DFT results

bare TiN(100), WCl5 adsorbed on a full inhibitor layer of butanethiol (bound by BuSH → C4H9S* + ½ H2; 5.6 per nm²), less one molecule per cell,, 1.78 nm² cell, gas at 10 Pa / transition-state theory on rev-vdW-DF2//r2SCAN+rVV10 (remark: not checked against measurements; its electronic state is in doubt; the reference layer relaxed to a lower form; with estimated vibrations) / log10 θ_eq of the intact molecule at 400 °C, neglecting reactions -8.8
bare W(110), WCl5 adsorbed on a full inhibitor layer of bis(dimethylamino)dimethylsilane (bound by SiMe2(NMe2)2 → SiC4H12N* + C2H6N*; 1.3 per nm²), less one molecule per cell,, 1.48 nm² cell, gas at 10 Pa / transition-state theory on rev-vdW-DF2//r2SCAN+rVV10 (remark: not checked against measurements; with estimated vibrations) / log10 θ_eq of the intact molecule at 400 °C, neglecting reactions 0.0
amorphous TiO2 with 4.1 OH/nm², (cyclopentadienyl)tris(dimethylamido)hafnium adsorbed, 1.46 nm² cell, gas at 10 Pa / transition-state theory on rev-vdW-DF2//r2SCAN+rVV10 (remark: not checked against measurements; one patch of a glass that a learned potential made; the adsorbed molecule has a nearly broken bond) / log10 θ_eq of the intact molecule at 250 °C, neglecting reactions -5.7
bare Mo(110) slab, Mo(CO)6 adsorbed on a full inhibitor layer of isopropanol (bound by iPrOH → C3H7O* + ½ H2; 3.9 per nm²), less one molecule per cell,, 1.54 nm² cell, gas at 10 Pa / transition-state theory on optB88-vdW//r2SCAN+rVV10 (remark: not checked against measurements; with estimated vibrations) / log10 θ_eq of the intact molecule at 250 °C, neglecting reactions -9.4
bare Ru(0001), HfCl4 adsorbed on a full inhibitor layer of 1,2,4-triazole (bound by triazole → C2H3N3*; 3.8 per nm²), 1.57 nm² cell, gas at 10 Pa / transition-state theory on rev-vdW-DF2//r2SCAN+rVV10 (remark: not checked against measurements; with estimated vibrations) / log10 θ_eq of the intact molecule at 250 °C, neglecting reactions 0.0
bare NiAl(110), HfCl4 adsorbed on a full inhibitor layer of aniline (bound by aniline → C6H6N* + ½ H2; 4.3 per nm²), less one molecule per cell,, 0.92 nm² cell, gas at 10 Pa / transition-state theory on r2SCAN+rVV10 (remark: not checked against measurements; with estimated vibrations) / log10 θ_eq of the intact molecule at 250 °C, neglecting reactions -7.1
amorphous Si3N4 with 4.3 NH2 and 4.3 NH per nm², tetrakis(dimethylamido)molybdenum adsorbed, 1.16 nm² cell, gas at 10 Pa / transition-state theory on optB88-vdW//r2SCAN+rVV10 (remark: not checked against measurements; one patch of a glass that a learned potential made; the reference surface relaxed to a lower form; the slab has a lower form) / log10 θ_eq of the intact molecule at 250 °C, neglecting reactions -5.5
amorphous MoO3 with 4.1 OH per nm² (a model of molybdenum's native oxide), tricarbonyl(trimethylenemethane)ruthenium adsorbed, 1.46 nm² cell, gas at 10 Pa / transition-state theory on r2SCAN+rVV10 (remark: not checked against measurements; one patch of a glass that a learned potential made) / log10 θ_eq of the intact molecule at 250 °C, neglecting reactions -6.8
bare Cu(111) slab, HfI4 adsorbed on a full inhibitor layer of ethanol (bound by EtOH → C2H5O* + ½ H2; 4.7 per nm²), less one molecule per cell,, 1.48 nm² cell, gas at 10 Pa / transition-state theory on rev-vdW-DF2//r2SCAN+rVV10 (remark: not checked against measurements; the inhibitors move aside, over an unknown barrier; with estimated vibrations) / log10 θ_eq of the intact molecule at 250 °C, neglecting reactions 0.0
Si(100)-(2×1):H with one H per dimer atom, dimethylbis(methylcyclopentadienyl)hafnium adsorbed, 1.18 nm² cell, gas at 10 Pa / transition-state theory on optB88-vdW//r2SCAN+rVV10 (remark: not checked against measurements; crowded by its periodic images) / log10 θ_eq of the intact molecule at 250 °C, neglecting reactions -6.6
bare a-HfO2, (dimethylamino)trimethylsilane adsorbed, 1.19 nm² cell, gas at 10 Pa / transition-state theory on optB88-vdW//r2SCAN+rVV10 (remark: not checked against measurements; one patch of a glass that a learned potential made) / log10 θ_eq of the intact molecule at 250 °C, neglecting reactions 0.0
amorphous Al2O3 with 7.2 OH/nm², MoO2Br2 adsorbed on a full inhibitor layer of (dimethylamino)trimethylsilane (bound by SiMe3(NMe2) + H* → SiC3H9* + C2H7N; 2.7 per nm²), less one molecule per cell,, 1.11 nm² cell, gas at 10 Pa / transition-state theory on ωB97M-V//r2SCAN+rVV10 (remark: not checked against measurements; one patch of a glass that a learned potential made; the slab has a lower form; with estimated vibrations) / log10 θ_eq of the intact molecule at 400 °C, neglecting reactions -2.6
methylated amorphous SiO2 with 2.8 Si-CH3/nm² and 1.4 OH/nm² (model of SiOCH), hexafluoroacetylacetone (enol) adsorbed, 1.45 nm² cell, gas at 10 Pa / transition-state theory on optB88-vdW//r2SCAN+rVV10 (remark: not checked against measurements; one patch of a glass that a learned potential made; the slab may have a lower form) / log10 θ_eq of the intact molecule at 250 °C, neglecting reactions -5.2
Cu2O(100) with 5.6 bridging OH per 100 Å² (model for the native oxide on copper), methoxo(methyl)bis(methylcyclopentadienyl)hafnium adsorbed, 1.43 nm² cell, gas at 10 Pa / transition-state theory on HSE06-D3(BJ)//r2SCAN+rVV10 (remark: not checked against measurements) / log10 θ_eq of the intact molecule at 250 °C, neglecting reactions -3.6
OH-terminated 4H-SiC(0001) (one OH per surface Si atom), MoO2Cl2 adsorbed, 0.98 nm² cell, gas at 10 Pa / transition-state theory on rev-vdW-DF2//r2SCAN+rVV10 (remark: not checked against measurements; on the hexagonally stacked one of this polytype's two terraces) / log10 θ_eq of the intact molecule at 250 °C, neglecting reactions -10.0
hydroxylated monoclinic ZrO2(-111) facet bearing 4.5 bridging OH groups per square nanometer, (ethylcyclopentadienyl)(pyrrolyl)ruthenium adsorbed, 1.33 nm² cell, gas at 10 Pa / transition-state theory on HSE06-D3(BJ)//r2SCAN+rVV10 (remark: not checked against measurements) / log10 θ_eq of the intact molecule at 250 °C, neglecting reactions 0.0
amorphous WO3, OH coverage 4.1 nm⁻² (native WOx model), H2 adsorbed, 1.46 nm² cell, gas at 10 Pa / transition-state theory on r2SCAN+rVV10 (remark: not checked against measurements; one patch of a glass that a learned potential made) / log10 θ_eq of the intact molecule at 250 °C, neglecting reactions -8.1
bare Pt(111) slab, aniline adsorbed, 1.07 nm² cell, gas at 10 Pa / transition-state theory on rev-vdW-DF2//r2SCAN+rVV10 (remark: this method missed its lab check on desorption; its electronic state is in doubt) / log10 θ_eq of the intact molecule at 250 °C, neglecting reactions 0.0
Si0.5Ge0.5(100), with OH on each dimer's Si and H on its Ge, on alternate sides of the row, butanethiol adsorbed, 1.22 nm² cell, gas at 10 Pa / transition-state theory on optB88-vdW//r2SCAN+rVV10 (remark: not checked against measurements; one random arrangement of the alloy) / log10 θ_eq of the intact molecule at 250 °C, neglecting reactions -6.5